Computed values

crystal; symmetry; method; result; observed
triclinic Na2Al2Si2Te2Se5S; P1, triclinic; HSE06; "calculated minimum vertical gap between the valence and conduction bands 2.66 eV; calculated band gap with SOC 2.66 eV"; -
triclinic Cs6RbSiAs7S15; P-1, triclinic; HSE06; calculated minimum vertical gap between the valence and conduction bands 2.42 eV; -
Ga2Si2O7; P21/c; HSE06; calculated minimum vertical gap between the valence and conduction bands 5.57 eV; -
BeSiP2; I-42d; r²SCAN; calculated minimum vertical gap between the valence and conduction bands 1.46 eV; -
monoclinic MgAu2HfO4; C2/c, monoclinic; HSE06; calculated minimum vertical gap between the valence and conduction bands 2.91 eV; -
InSbSe; P3m1; HSE06; "calculated minimum vertical gap between the valence and conduction bands 0.37 eV; calculated band gap with SOC 0.26 eV"; -
lithium niobite (LiNbO2); -; HSE06; "calculated minimum vertical gap between the valence and conduction bands 2.44 eV; D_calc 5.81 g/cm³; energy relative to competing phases -118 meV per atom"; -
orthorhombic LuAcS3; Pnma, orthorhombic; HSE06; calculated minimum vertical gap between the valence and conduction bands 1.49 eV; -
hexagonal MgWN2; P-6m2, hexagonal; HSE06; "calculated minimum vertical gap between the valence and conduction bands 2.12 eV; calculated band gap with SOC 1.17 eV"; -
monoclinic RbHfAsS; P2_1/m, monoclinic; HSE06; "calculated minimum vertical gap between the valence and conduction bands 0.80 eV; calculated band gap with SOC 0.79 eV"; -
monoclinic BaB2O4; P2_1/c, monoclinic; HSE06; calculated minimum vertical gap between the valence and conduction bands 6.79 eV; -
CsAgHfS3; P21/m; HSE06; "calculated minimum vertical gap between the valence and conduction bands 1.96 eV; calculated band gap with SOC 1.90 eV; D_calc 5.43 g/cm³; energy relative to competing phases -4 meV per atom"; -
rhombohedral Ba3La4O9; R3, rhombohedral; HSE06; "calculated minimum vertical gap between the valence and conduction bands 4.40 eV; calculated band gap with SOC 4.35 eV; D_calc 5.87 g/cm³; energy relative to competing phases 47 meV per atom"; -
trigonal Sr9Sn3O2; P-3m1, trigonal; HSE06; calculated minimum vertical gap between the valence and conduction bands 0.34 eV; -
orthorhombic Na2AlF5; Cmcm, orthorhombic; HSE06; calculated minimum vertical gap between the valence and conduction bands 8.75 eV; -
triclinic Bi2Sb3As3O12; P-1, triclinic; HSE06; calculated minimum vertical gap between the valence and conduction bands 4.26 eV; -
trigonal CdAs2O6; P-31m, trigonal; HSE06; "calculated minimum vertical gap between the valence and conduction bands 4.76 eV; calculated band gap with SOC 4.31 eV; D_calc 5.97 g/cm³; energy relative to competing phases -59 meV per atom"; -
triclinic Bi3Ge5BTeO18; P1, triclinic; r²SCANh; "calculated minimum vertical gap between the valence and conduction bands 4.28 eV; D_calc 5.98 g/cm³; energy relative to competing phases 62 meV per atom"; -
tetragonal Mg2NiO4; P4_122, tetragonal; HSE06; calculated minimum vertical gap between the valence and conduction bands 3.27 eV; -
monoclinic Lu5Bi3S12; C2, monoclinic; HSE06; calculated minimum vertical gap between the valence and conduction bands 3.06 eV; -
trigonal Ca2AcPBr4; P3m1, trigonal; HSE06; "calculated minimum vertical gap between the valence and conduction bands 2.91 eV; calculated band gap with SOC 2.82 eV"; -
Al6C3N2; R-3m; HSE06; "calculated minimum vertical gap between the valence and conduction bands 1.31 eV; D_calc 3.05 g/cm³; energy relative to competing phases 102 meV per atom"; density = 3.04 g/cm³
Y6Ge2RuS14; P3; r²SCANh; "calculated minimum vertical gap between the valence and conduction bands 2.19 eV; calculated band gap with SOC 2.11 eV; D_calc 4.23 g/cm³; energy relative to competing phases 14 meV per atom"; -
trigonal BaZn2N2; P-3m1, trigonal; HSE06; "calculated minimum vertical gap between the valence and conduction bands 1.82 eV; calculated band gap with SOC 1.81 eV; D_calc 6.70 g/cm³; energy relative to competing phases 156 meV per atom"; -
triclinic Li11Ti5O16; P-1, triclinic; HSE06; calculated minimum vertical gap between the valence and conduction bands 1.18 eV; -
orthorhombic CaZnO2; Pnma, orthorhombic; HSE06; calculated minimum vertical gap between the valence and conduction bands 3.77 eV; -
triclinic SrBi2B4O10; P-1, triclinic; HSE06; calculated minimum vertical gap between the valence and conduction bands 4.97 eV; -
tetragonal K2HgSnS4; I-42m, tetragonal; HSE06; calculated minimum vertical gap between the valence and conduction bands 2.96 eV; -
Ca2Be(SO4)F4; Amm2; HSE06; calculated minimum vertical gap between the valence and conduction bands 8.92 eV; -
Cs2TcO3F3; P63mc; HSE06; calculated minimum vertical gap between the valence and conduction bands 4.61 eV; -
monoclinic Cu2SiSe3; P2_1/c, monoclinic; HSE06; "calculated minimum vertical gap between the valence and conduction bands 1.97 eV; calculated band gap with SOC 1.92 eV"; -
triclinic Zn4GaAl5S12; P1, triclinic; HSE06; "calculated minimum vertical gap between the valence and conduction bands 3.98 eV; calculated band gap with SOC 3.90 eV; D_calc 2.94 g/cm³; energy relative to competing phases 47 meV per atom"; -